With DFT-r2SCAN, we obtain for trigonal AcZnIO6 (#149) a distance to the next valence band of 0.00 eV. With DFT-r2SCAN, we obtain for NaCu4O(PO4)2Cl (P21/c) an energy above hull of 0.0 meV/atom, a cohesive energy of 4.57 eV/atom and a density of 4.11 g/cm³.